{"compound": "InAlP2", "space_group": "P-4m2", "system": "sulfur replacing phosphorus, each chemical potential set to the energy per atom of the pure element", "method": "r2SCAN with HSE06 band edges", "remark": "not checked against measurements", "formation energy with Fermi level in mid gap [eV]": -0.48, "most stable charge with Fermi level in mid gap [e]": 1}
{"compound": "MgZn3Se4", "space_group": "P-43m", "system": "cobalt interstitial defect, ordered alloy, chemical potentials referenced to the elemental phases", "method": "r2SCAN with HSE06 band edges", "remark": "a lower state may be missing; not checked against measurements", "formation energy with Fermi level in mid gap [eV]": 1.67, "most stable charge with Fermi level in mid gap [e]": 1}
{"compound": "Ge4Se3S", "space_group": "P-1", "system": "phosphorus replacing germanium, ordered alloy, Wyckoff position 2i, coordination 1 S + 2 Se, d_avg = 2.53 Å, Δμ = 0 relative to the pure elements", "method": "r2SCAN+rVV10 with HSE06 band edges", "remark": "not checked against measurements", "formation energy with Fermi level in mid gap [eV]": 1.16, "most stable charge with Fermi level in mid gap [e]": 1}
{"compound": "GaAl3P4", "space_group": "P-43m", "system": "Pt on Al's site, an ordered alloy, with the pure elements as reservoirs", "method": "rev-vdW-DF2 with HSE06 band edges", "remark": "not checked against measurements", "formation energy with Fermi level in mid gap [eV]": 2.44, "most stable charge with Fermi level in mid gap [e]": 0.00}
{"compound": "orthorhombic Sb2Se3", "space_group": "Pnma", "system": "interstitial B, with the pure elements as reservoirs", "method": "rev-vdW-DF2 with HSE06 band edges", "remark": "a lower state may be missing; not checked against measurements", "formation energy with Fermi level in mid gap [eV]": 0.86, "most stable charge with Fermi level in mid gap [e]": 1}